formula  space group  case  method  remark  result
kyawthuite (SbBiO4)  C2/c  -  MVS  -  calculated E_gap 3.15 eV
trigonal RuHfBr₆  P3̄1m, trigonal  -  DFT-LDA  -  ΔHf -1.27 eV atom⁻¹
monoclinic Nb₃SeTe₈  C2/m, monoclinic  +1.12% shear, axes [100] and [010]  r2SCAN+D3(BJ)  without LO-TO splitting  ω_max(Γ) 241 cm-1
monoclinic CaSrSe₄  P2/c, monoclinic  -  SevenNet-0 (machine-learned potential)  -  wavenumber of the lowest-lying optical phonon at the Brillouin zone centre (negative if imaginary) 28.93 cm-1
orthorhombic In₂Cu₂Au₂PtPd  C222, orthorhombic  -  HISS  -  cell volume per atom 16.0 Å³/atom
rhombohedral SnMgSe₂  R3̄m, rhombohedral  -  r2SCAN0  -  calculated E_gap 1.44 eV
tetragonal ZnLiCsO₂  I4̄m2, tetragonal  -  rSCAN  -  calculated direct band gap 3.158 eV
monoclinic ScLaRb₂S₄  P2/m, monoclinic  -  r2SCAN+D3(BJ)-ATM  -  wavenumber of the lowest-lying optical phonon at the Brillouin zone centre (negative if imaginary) 60.83 cm-1; average electronic part of the relative permittivity 4.742; static refractive index n(0) averaged over directions 2.178
trigonal Ga₅BN₆  P3m1, trigonal  -  PET-OMAD-S (machine-learned potential)  -  elastic stiffness constant C44 87.59 GPa; isotropic Poisson ratio (VRH) 0.353; calculated Vickers hardness (empirical relation) 9.702 GPa
tetragonal Zn₂HgCdS₄  I4̄2m, tetragonal  -  hybrid DFT (HSE06)  -  calculated E_gap 2.03 eV
MgSc2O4  Cmcm  -  TASK  -  conduction-band effective mass 1.16 m0
rhombohedral Al₇P₂As₃Sb₂  R3m, rhombohedral  -1.5% equibiaxial strain in (101̄0)  DFT (r2SCAN)  -  calculated direct band gap 0.899 eV
rhombohedral IrGe  R3̄m, rhombohedral  -  hybrid DFT (HSE06)  -  average DOS within approximately ±0.2 eV of the Fermi level 0.373 states/eV per atom; average Fermi velocity 7.722 10⁵ m/s
orthorhombic AlRuZr  Cmcm, orthorhombic  -  DFT (r2SCAN)  -  average DOS within approximately ±0.2 eV of the Fermi level 0.536 states/eV per atom; intraband plasma frequency ωp (isotropic average) 4.782 eV; ⟨ρλ⟩ (orientational average) 12.06 10⁻¹⁶ Ω m²
orthorhombic CaPbO₂  Pnma, orthorhombic  at p = 8 GPa  DFT (r2SCAN)  -  static εr 15.3
tetragonal MoK₂OF₅  I4mm, tetragonal  -  DFT (r2SCAN)  -  net magnetic moment μ 0.11 μB/atom